{"compound": "amorphous HfO2 with 6.7 F per nm²", "system": "reaction [C4H9S]* + Ru(tmm)(CO)3 → [C4H9S]Ru(tmm)(CO)2* + CO (Ru(tmm)(CO)3 = tricarbonyl(trimethylenemethane)ruthenium) at a full inhibitor layer of butanethiol (bound by BuSH + F* → C4H9S* + HF; 4.2 per nm²), 1.19 nm² cell, gas at 10 Pa", "method": "transition-state theory on rev-vdW-DF2//r2SCAN+rVV10", "remark": "not checked against measurements; an unconfirmed saddle; one patch of a glass that a learned potential made; the slab has a lower form; with estimated vibrations", "Arrhenius activation energy of the reaction from the adsorbed state at 250 °C [eV]": 2.35, "common logarithm of the forward reaction rate coefficient (per second, from the adsorbed state) at 250 °C": -10.0, "common logarithm of the rate coefficient for the reverse process (per second) at 250 °C": 9.3, "log10 of the reaction probability per surface collision at 250 °C": -22.8}
{"compound": "methylated amorphous SiO2 (a model of SiOCH), with 2.8 Si-CH3 and 1.4 OH per nm², carrying the product of O-H* + Mo(C6H6)2 → O-Mo(C6H6)(C6H6·H)*", "system": "reaction Mo(C6H6)(C6H6·H)* + H2 → MoH(C6H6)* + C6H6·H2, 1.45 nm² cell, gas at 10 Pa", "method": "transition-state theory on optB88-vdW//r2SCAN+rVV10", "remark": "not checked against measurements; a lower path may exist; one patch of a glass that a learned potential made; the slab may have a lower form; with estimated vibrations", "base-10 logarithm of the per-site net rate in s⁻¹ at 150 °C, assuming no competing reactions": -8.4, "base-10 logarithm of the per-site net rate in s⁻¹ at 250 °C, assuming no competing reactions": -6.3, "base-10 logarithm of the per-site net rate in s⁻¹ at 350 °C, assuming no competing reactions": -4.9, "base-10 logarithm of the per-site net rate in s⁻¹ at 450 °C, assuming no competing reactions": -3.9}
{"compound": "Si(100)-(2×1):H with one H per dimer atom", "system": "reaction NiCp2 → NiC10H10* (in which the surface's Si-Si bond parts; NiCp2 = bis(cyclopentadienyl)nickel), 1.18 nm² periodic slab model", "method": "HSE06-D3(BJ)//r2SCAN+rVV10", "remark": "not checked against measurements", "adsorbed-product state energy with respect to the isolated reactants [eV]": -0.52}
{"compound": "bare TiN(100)", "system": "reaction [CH3S]* + MoO2Cl2 → Cl* + [CH3S]MoO2Cl at a full inhibitor layer of methanethiol (bound by MeSH → CH3S* + ½ H2; 6.2 per nm²), 1.78 nm² cell", "method": "optB88-vdW//r2SCAN+rVV10", "remark": "not checked against measurements; other bonds change too", "adsorbed-product state energy with respect to the isolated reactants [eV]": -0.51, "overall reaction energy, separated reactants to separated products [eV]": 0.23}
{"compound": "clean (0001) surface of cobalt", "system": "reaction Ru(EtCp)(dmpd) → C14H19Ru* + H* (by C-H scission; Ru(EtCp)(dmpd) = (2,4-dimethylpentadienyl)(ethylcyclopentadienyl)ruthenium), 0.84 nm² periodic slab model", "method": "optB88-vdW//r2SCAN+rVV10", "remark": "not checked against measurements", "reaction energy from the separated reactants to the adsorbed products, with the surface annealed [eV]": -1.70}
{"compound": "clean (110) surface of tungsten", "system": "reaction Hf(MeCp)2Me2 → C14H19Hf* + H* (by C-H scission; Hf(MeCp)2Me2 = dimethylbis(methylcyclopentadienyl)hafnium) at a full inhibitor layer of butanethiol (bound by BuSH → C4H9S* + ½ H2; 6.1 per nm²), lateral cell area 1.48 nm², under 10 Pa of gas", "method": "transition-state theory on rev-vdW-DF2//r2SCAN+rVV10", "remark": "not checked against measurements; from a constrained structure, not a true saddle; the final products' energy is unknown; the inhibitors move aside, over an unknown barrier; with estimated vibrations", "base-10 logarithm of the per-site net rate in s⁻¹ at 150 °C, assuming no competing reactions": -81.7, "base-10 logarithm of the per-site net rate in s⁻¹ at 250 °C, assuming no competing reactions": -66.7, "base-10 logarithm of the per-site net rate in s⁻¹ at 350 °C, assuming no competing reactions": -56.5}
{"compound": "clean (110) surface of molybdenum", "system": "reaction C4H10O3P* + H2 → BuPO3H2 + H* at a full inhibitor layer of butylphosphonic acid (bound by BuPO3H2 → PC4H10O3* + ½ H2; 5.9 per nm²), 1.54 nm² periodic slab model", "method": "RPBE//r2SCAN+rVV10", "remark": "r2SCAN+rVV10 missed its lab check on layers' densities and losses; other bonds change too", "adsorbed-product state energy with respect to the isolated reactants [eV]": 1.29, "overall reaction energy, separated reactants to separated products [eV]": -2.65, "by-product desorption energy [eV]": -3.94}
{"compound": "clean (0001) surface of ruthenium", "system": "reaction HfCp(NMe2)3 → Hf(C5H5)(NMe2)2* + NMe2* (HfCp(NMe2)3 = (cyclopentadienyl)tris(dimethylamido)hafnium) at a full inhibitor layer of octylphosphonic acid (bound by OctPO3H2 → PC8H18O3* + ½ H2; 5.7 per nm²), less one molecule per cell,, lateral cell area 1.57 nm², under 10 Pa of gas", "method": "transition-state theory on rev-vdW-DF2//r2SCAN+rVV10", "remark": "not checked against measurements; a surface atom is drawn up, over an unknown barrier; from a constrained structure, not a true saddle; the final products' energy is unknown; the reference layer relaxed to a lower form; with estimated vibrations", "base-10 logarithm of the per-site net rate in s⁻¹ at 150 °C, assuming no competing reactions": -95.8, "base-10 logarithm of the per-site net rate in s⁻¹ at 250 °C, assuming no competing reactions": -78.8, "base-10 logarithm of the per-site net rate in s⁻¹ at 350 °C, assuming no competing reactions": -67.2}